First-principles data

compound	space group	system	theory	remark	result
KVHFBr2	Pmmm, No. 47	fixed KVHFCl2 cell	PBEsol	-	near-Fermi-level density of states (DOS, window half-width ≈ 0.2 eV) 0.469 states/eV per atom; spin polarization P close to the Fermi level 100 %; max. atomic spin moment ms 1.779 μ_B
Si2Te3 (silicon telluride)	P-31m, No. 162	-	r2SCAN+rVV10	-	R(589 nm) 41.19 %; n at 589 nm 4.229; extinction coefficient at 589 nm 1.193; n at 193 nm 1.173; extinction coefficient at 193 nm 2.529
MnIrZn4	C2/m, No. 12	-	HSE06	-	calculated Eg 0.00 eV
Mg2AgO6Cl	R3, No. 146	-	r²SCAN	-	average volume per atom 12.8 A^3/atom
V8Ga4BC3	R3m, No. 160	(0001) biaxial strain, ε = -1.6%	r²SCAN	-	a-axis length 5.729 Å; length of lattice vector c 19.67 Å; mass per unit volume 6.535 g cm⁻³; avg. NN distance rNN 2.177 Å; shortest bond length from Ga to its first coordination sphere 2.682 Å; largest Ga–ligand distance in the first coordination shell 3.267 Å
KRb5Ag2Br4	C2/m	-	PBEsol	-	Hill-averaged shear modulus GH 5.76 GPa; Hill-averaged Young's modulus 14.82 GPa; Poisson's ratio νH in the Hill approximation 0.287; vL (polycrystal) 2.384 km/s; transverse acoustic velocity vT in polycrystalline form 1.304 km/s
NbPdSi	Pnma, No. 62	(010) biaxial strain, ε = -2.4%	r²SCAN	-	largest Pd–ligand distance in the first coordination shell 2.463 Å; strain component in the direction normal to (010) 2.968 %
YInCl6	C2/c, No. 15	-	HSE06+BSE	-	Eb (lowest direct exciton) 1.172 eV; energy of the first bright exciton 4.235 eV; energy at which optical absorption first reaches 10 per micrometre 4.175 eV; R(589 nm) 10.01 %; n at 589 nm 1.926
HfSi5N8	F-43m	-	PBEsol	-	average volume per atom 9.1 A^3/atom
As4Se2S3	C2/c, No. 15	[100] axis strained uniaxially by -3.6%	LDA	-	median optical transition energy E_med 3.185 eV
InGa2AlSb4	I-4	-	PBEsol	-	ΔEf -0.10 eV atom⁻¹
InCr4NiSe8	F-43m	-	HSE06	doubtful	max. atomic spin moment ms 3.171 μ_B
U3O8	Cmmm	started as Cmmm	PBEsol	-	magnetic moment 0.18 Bohr magnetons per atom
Cu3SbTe4	I-42m, No. 121	+3% biaxial strain in (001), no Poisson relaxation	r²SCAN	-	avg. NN distance rNN 2.650 Å; shortest bond length from Sb to its first coordination sphere 2.889 Å; largest Sb–ligand distance in the first coordination shell 2.889 Å
Cs2AgCuTe2	P-6m2, No. 187	-	PBEsol	-	calculated Eg 0.43 eV
KLaHf2O6	Amm2	-	PBEsol	-	average volume per atom 13.6 A^3/atom
Pu2O2S (plutonium(III) oxysulfide)	P-3m1, No. 164	-	PBEsol+U+SOC	-	magnetic moment 1.84 Bohr magnetons per atom
Rh2Al3	I4/mmm, No. 139	-	RPA@r2SCAN	-	ΔEf -0.87 eV atom⁻¹
FePt6Zn	P4/mmm, No. 123	-	MACE-MPA-0 (machine-learned potential)	-	average volume per atom 15.1 A^3/atom
VB4	Immm, No. 71	-	PBEsol	-	Debye temperature derived from elastic moduli 1282 K
Ti5Nb4Ir	P4/mmm, No. 123	fixed Ti5Mo4Ir cell	PET-OMAD-S (machine-learned potential)	-	bulk modulus B 179 GPa
Mo2SbTe3	P-3m1, No. 164	-	HSE06	-	calculated Eg 0.00 eV
SrCaFeN2	C2/m, No. 12	-	HSE06	-	average volume per atom 18.1 A^3/atom
anti-Ruddlesden–Popper Ca4As2O	I4/mmm	+1.5% biaxial strain in the (100) plane, other dimensions held	DD-r2SCANH	-	calculated minimum direct band gap 2.445 eV